Calculated properties

When Sn on Zn's site with added H (charge +3; 6.2 Å into the amorphous InGaZn4O7 from the interface; nearest its centre are O at 1.4 Å, O at 1.7 Å and Zn at 2.0 Å) in a stack of amorphous Al2O3 on amorphous InGaZn4O7 is calculated with PBEsol on HSE06 geometries (remark: atoms' shifts narrowly missed their lab check; one small model of the interface; includes a wider rearrangement of the stack), the initial-state Zn 2p binding-energy shift caused by the defect (one atom 3.1 Å from the defect's centre) is 1.00 eV, the initial-state O 1s binding-energy shift caused by the defect (one atom 3.2 Å from the defect's centre) is 0.87 eV, the initial-state Zn 2p binding-energy shift caused by the defect (one atom 3.4 Å from the defect's centre) is 1.36 eV, the initial-state O 1s binding-energy shift caused by the defect (one atom 3.6 Å from the defect's centre) is 0.81 eV, the initial-state O 1s binding-energy shift caused by the defect (one atom 3.8 Å from the defect's centre) is 0.69 eV and the initial-state Zn 2p binding-energy shift caused by the defect (one atom 3.9 Å from the defect's centre) is 0.41 eV.